Computed values

We ran PBE on the (010) Pb2Bi2Te5 surface [Cm] (film 12.7 angstroms in thickness) and found that its E_vac − E_CBM is 3.6 eV.
We ran PBE on the (11-20) BeHg2Zn2Te5 surface [R3m] (film 6.6 angstroms in thickness) and found that its E_vac − E_CBM is 3.9 eV.
When the (100) ZnSnO3 surface [C2/m] (film 12.6 angstroms in thickness) is calculated with PBE, the E_vac − E_CBM is 5.5 eV.
When the (100) GaAl2P2As surface [Imm2] (film 11.7 angstroms in thickness) is calculated with HSE06@PBE, the E_vac − E_CBM is 4.1 eV.
We ran r2SCAN on a sheet of B2O3 [R-3c] (3 layers) and found that its E_vac − E_CBM is 1.9 eV.
We ran WC on the (110) surface of zinc-blende SiGe [F-43m] (9.9 Å film, hydrogen-capped) and found that its E_vac − E_CBM is 3.5 eV.
When the (100) PdPtS2 surface [P2/m] (film 15.3 angstroms in thickness) is calculated with HSEsol (remark: doubtful: the step to a band edge, which was taken from another method's bands, may not hold here), the E_vac − E_CBM is 5.2 eV.
When the (101) β-BaZn2As2 surface [I4/mmm] (film 7.8 angstroms in thickness) is calculated with PBEsol, the E_vac − E_CBM is 3.9 eV.
When the (0001) β-Ge3N4 surface (film 7.8 angstroms in thickness) is calculated with PBE, the E_vac − E_CBM is 5.3 eV.
When the (001) rock-salt MgSe surface [Fm-3m] (film 10.9 angstroms in thickness) is calculated with PBEsol, the E_vac − E_CBM is 3.4 eV.
When the (100) ordered CdS0.5Se0.5 surface [Pmn2_1] (film 6.3 angstroms in thickness) is calculated with HSE06@PBE, the E_vac − E_CBM is 3.7 eV.
When the (11-20) ordered Cd0.2Zn0.8S surface [R3m] (film 7.7 angstroms in thickness) is calculated with PBEsol, the E_vac − E_CBM is 3.8 eV.
When the (11-20) In2NAs surface [P3m1] (film 7.7 angstroms in thickness) is calculated with PBEsol+D3(BJ), the E_vac − E_CBM is 4.5 eV.
When the (11-20) surface of α-LiGaO2 [R-3m] (7.2 Å film) is calculated with PBEsol, the E_vac − E_CBM is 3.2 eV.
We ran PBEsol on the (100) ordered In0.5Ga0.5Sb surface [Pmn2_1] (film 6.7 angstroms in thickness) and found that its E_vac − E_CBM is 4.4 eV.
We ran PBEsol on a two-dimensional (2D) nanosheet of MoSe2 and found that its E_vac − E_CBM is 3.8 eV.
Measurements on Si3N4 (amorphous) find an electron affinity of 2.1 eV. When the (0001) beta-Si3N4 surface (film 7.3 angstroms in thickness) is calculated with PBE, the E_vac − E_CBM is 3.8 eV.
When the (11-20) ordered MgS0.5Se0.5 surface [R3m] (film 8.3 angstroms in thickness) is calculated with PBE, the E_vac − E_CBM is 3.3 eV.
When a two-dimensional (2D) nanosheet of MoSeTe [P6_3mc] (2 layers thick) is calculated with LDA (remark: doubtful), the E_vac − E_CBM is 5.0 eV.
We ran LDA on a two-dimensional (2D) nanosheet of ordered Mg0.5Cd0.5Cl2 [C2/m] (3 layers thick) and found that its E_vac − E_CBM is 4.5 eV.
When a two-dimensional (2D) nanosheet of CdTeMoO6 [P-42_1m] (2 layers thick) is calculated with PBE, the E_vac − E_CBM is 4.9 eV.
We ran PBEsol on the (11-20) ordered InP0.5As0.5 surface [R3m] (film 8.5 angstroms in thickness) and found that its E_vac − E_CBM is 4.0 eV.
Experiment gives TiO2 (phase not stated) an electron affinity of 4 eV. When the (010) TiO2 surface [Pnma] (film 5.7 angstroms in thickness) is calculated with PBE, the E_vac − E_CBM is 4.4 eV.
We ran HSE06@PBE on the (001) surface of wulfenite (PbMoO4) [I41/a] (12.0 Å film) and found that its E_vac − E_CBM is 3.9 eV.
Measurements on SnS2 (P-3m1) find an electron affinity of 4.24 eV. When a sheet of 2H-SnS2 [P-3m1] (1 layer) is calculated with optB86b-vdW, the E_vac − E_CBM is 5.4 eV.
We ran PBE on the (010) GaAl2As3 surface [Imm2] (film 6.1 angstroms in thickness) and found that its E_vac − E_CBM is 4.8 eV.
We ran PBE on a two-dimensional (2D) nanosheet of Nb3Br8 [R-3m] (2 layers thick) and found that its E_vac − E_CBM is 4.3 eV.
When the (110) surface of InP (F-43m) is measured, the electron affinity is 4.38 eV (single crystal, (110) face, photoelectric threshold minus gap). When the (110) cubic InP surface [F-43m] (film 6.2 angstroms in thickness) is calculated with PBEsol, the E_vac − E_CBM is 4.7 eV.
When a two-dimensional (2D) nanosheet of WSSe [R3m] (2 layers thick) is calculated with LDA (remark: doubtful), the E_vac − E_CBM is 3.5 eV.
When the (100) facet of YAP (YAlO3) (film 10.7 angstroms in thickness) is calculated with LDA, the E_vac − E_CBM is 3.0 eV.
We ran revPBE+D3 on a two-dimensional (2D) nanosheet of ZnGeBr6 [R3] (2 layers thick) (remark: doubtful: the reference from which the result counts may be unsound) and found that its E_vac − E_CBM is 5.5 eV.
When a two-dimensional (2D) nanosheet of PbSnS2 [P2_1/m] (3 layers thick) is calculated with HSE06 (remark: doubtful), the E_vac − E_CBM is 3.4 eV.